Simulation summary

## Zr3HfO8 (Amm2), nitrogen on the oxygen site (NO) (site 2 of 6), doped with 6.25% nitrogen
DFT-PBEsol results
a: 3.621 Å
b lattice parameter: 7.169 Å
unit-cell parameter c: 10.26 Å
mean distance between the dopant and its 10 nearest neighbours: 2.454 Å
relative variation of the volume per atom: 0.708 %

## KI, (001) film, about 10 Å thick
DFT-HSE06 results
calculated E_g (direct): 5.013 eV